ScNi2Ge2 (I4/mmm) was studied in SevenNet-0 (machine-learned potential), where its heat of formation equals -0.62 eV per atom.
Hg2MgO3 (Pmm2, #25) was studied in HSE06 hybrid DFT, where its calculated direct band gap equals 0.929 eV.
Within r2SCAN+SOC, ordered MgSe0.25Te0.75 (Cmmm, #65) (remark: doubtful: it includes the strain energy of another functional's geometry) is found to have a heat of formation of -1.07 eV per atom.
AlCsTe2 (I4/mcm, #140) was studied in SG4, where its elastic stiffness constant C13 equals 6.35 GPa, its elastic stiffness constant C33 equals 59.00 GPa, its elastic stiffness constant C44 equals 10.53 GPa, its polycrystalline Poisson's ratio ν (Hill average) equals 0.255, its longitudinal wave velocity of the polycrystalline aggregate equals 2.543 km s⁻¹ and its polycrystalline transverse sound velocity equals 1.458 km s⁻¹.
Within optPBE-vdW, NiPt2Ti (P4/mmm, #123) (with the lattice vectors of ZrPt2Ni) is found to have a net magnetization of 0.00 μB/atom.
RuCuAl2 (R3m) (on the lattice of AgCuAl2) was studied in DFT (PBEsol), where its electron-phonon resistivity at 300 K equals 34.9 μΩ·cm.
FeCrW2 (Fm-3m, #225) was studied in HSE06 hybrid DFT, where its elastic stiffness constant C44 equals 130.4 GPa, its highest spin moment of any atom equals 2.897 μB, its polycrystalline Poisson's ratio ν (Hill average) equals 0.286, its longitudinal wave velocity of the polycrystalline aggregate equals 5.215 km s⁻¹, its polycrystalline transverse sound velocity equals 2.855 km s⁻¹ and its Debye temperature from elastic wave velocities equals 394.2 K.
ScNaS2O8 (P-3m1, #164) was studied in r2SCAN meta-GGA (remark: doubtful), where its electron effective mass m* equals 1.32 mₑ.